Calculated properties

La2NiPt [P21/m]
functional: r²SCAN
ε″ (interband, 0.5 eV): 39
ε″ (interband, 0.75 eV): 21
ε″ (interband, 1 eV): 15
ε″ (interband, 1.25 eV): 16
ε″ (interband, 1.5 eV): 22
ε″ (interband, 2 eV): 19